MoO$_3$-II (P2$_1$/m), (001) biaxial strain, ε = +1.5% by r2SCAN+rVV10 => lowest optical-branch frequency at the BZ center (negative for an imaginary mode) 100.8 cm⁻¹
HgS$_6$Te$_2$Zn$_7$ (P3m1) by Stillinger-Weber (force field) => bulk elastic modulus 101 GPa
C$_4$Ge$_3$Sn (Amm2) by PBEsol => average high-frequency dielectric constant 8.350, orientationally averaged refractive index in the long-wavelength limit 2.890
NbP$_2$Sc (R$\bar{3}$m), in the ScZrP$_2$ lattice by PBEsol+DMFT => largest long-lived d-shell local moment in the paramagnetic state 0.177 μ_B, max. d-shell μ$_{inst}$ 1.764 μ_B, quasiparticle mass enhancement factor m*/m$_b$ 1.123
As$_4$Ba$_2$CoIr$_3$ (C222) by PBEsol (remark: doubtful: it relaxed to a cell whose proportions differ from the given one's by over 8%) => density of states within about 0.4 eV of the Fermi energy 0.612 states/eV per atom, Hill-averaged shear modulus G$_H$ 42.73 GPa, E$_{VRH}$ 110.2 GPa, maximum phonon frequency at Γ (simulation cell) 261.2 cm⁻¹, maximum site-projected spin moment 0.069 μ_B, alloy formation enthalpy from the I4/mmm parent compounds BaIr$_2$As$_2$ and BaCo$_2$As$_2$ 6.480 meV per atom
Ge$_7$Si$_3$ (R3m), (0001) biaxial strain, ε = +2% by GAM => volume per atom 24 Å³/atom
Cd$_3$MgSSe$_3$ (R3m), (0001) biaxial strain, ε = +2% by PBEsol (remark: without LO-TO splitting) => highest Γ-point phonon frequency 294 cm⁻¹
SrPbSO6 (P312) by optB86b-vdW => E$_f$ -1.5 eV per atom
AlMg$_6$Pd$_2$ (P$\bar{3}$m1) by PBEsol => density of states within about 0.2 eV of the Fermi energy 0.278 states/eV per atom, Hill-averaged shear modulus G$_H$ 24.83 GPa, E$_{VRH}$ 66.01 GPa, c$_{11}$ 127.1 GPa, c$_{12}$ 49.27 GPa, c$_{13}$ 23.12 GPa
Ga$_2$Ge$_2$Y (I4/mmm) by HISS => calculated band-gap energy 0.0 eV
Ni$_2$PdSc$_6$Zn$_3$ (Cmmm) by PBEsol => volume per atom 17 Å³/atom
BaLi$_2$O$_4$Ti (I$\bar{4}$2m), uniaxially strained by +1.5% along [001], zero transverse strain by PBEsol => ε(0) 12
K2BeO2 (I4/mmm) by LDA => E$_f$ -2.0 eV per atom
Pb3S2Se (I4/mmm) by PBEsol => volume per atom 27 Å³/atom
Ba$_3$Ca (P4/mmm) by PET-MAD-S 1.6 (machine-learned potential) => E$_f$ 0.0 eV per atom
MoTi$_2$Zr (P4/mmm) by PET-OMat-S (machine-learned potential) (remark: without LO-TO splitting) => highest Γ-point phonon frequency 264 cm⁻¹
WSn2S2Se4 (P3m1) by rVV10 => volume per atom 24 Å³/atom
Cs$_2$F$_2$H$_4$K$_3$Na (C2) by DD-PBE0 => calculated minimum direct band gap 6.163 eV
rhombohedral NaAg2ScCl6 (No. 148) by PBEsol (remark: doubtful) => electron band mass 2.16 m0
CuInPd$_2$ (P4/mmm) by LDA => density of states within about 0.2 eV of the Fermi energy 0.217 states/eV per atom, mean magnitude of the group velocity on the Fermi surface 6.679 10⁵ m/s
TiNbMoCu (F-43m), -0.5% biaxial strain in the (001) plane by r²SCAN (remark: without LO-TO splitting) => highest Γ-point phonon frequency 238 cm⁻¹
In$_2$S$_2$Se (Immm) by rev-vdW-DF2 => Hill-averaged shear modulus G$_H$ 23.41 GPa, E$_{VRH}$ 59.63 GPa, Poisson's ratio (Hill) 0.274, longitudinal wave speed c$_L$ in a polycrystal 3.912 km/s, polycrystalline shear wave velocity 2.184 km/s
InScZr (I4mm) by r²SCAN => product of resistivity and electron mean free path in the ab plane 12.69 10⁻¹⁶ Ω m², ρ$_{0λ}$ along c 40.06 10⁻¹⁶ Ω m²
CaO$_6$Sb$_2$Sn (R3), [1$\bar{1}$00]–[0001] shear strain: +1.5% by PBEsol => mean NN distance 2.054 Å, shortest bond length from O to its first coordination sphere 2.020 Å, longest O–X distance (X = first-shell neighbor) 2.212 Å
MgSe2 (Pnnm) by HSE06 (remark: without LO-TO splitting) => highest Γ-point phonon frequency 292 cm⁻¹
Ge$_3$S$_2$Se (C2/c) by PET-OMat-S (machine-learned potential) => lowest optical-branch frequency at the BZ center (negative for an imaginary mode) -118.3 cm⁻¹
In$_3$SbTe$_4$Zn (P1), in the ZnIn$_3$AsTe$_4$ lattice by HSEsol => calculated minimum direct band gap 1.447 eV
NbO$_4$Tl (P2/c) by vdW-DF2 => lowest optical-branch frequency at the BZ center (negative for an imaginary mode) 76.86 cm⁻¹
Bi$_2$S$_2$Sb$_2$Se$_3$Te (Cm) by r2SCAN+D3(BJ) (remark: doubtful: the gap is so narrow that the bands may be inverted) => harmonic average of the effective mass of holes over crystal directions 0.275 m0
Cd$_2$HgMg$_2$S$_5$ (Imm2) by r²SCAN => ε(0) 9
Ga$_2$NP (Pmn2$_1$) by r²SCAN => E$_f$ -0.3 eV per atom
W2AlGaS8 (Cm) by AM05 => volume per atom 18 Å³/atom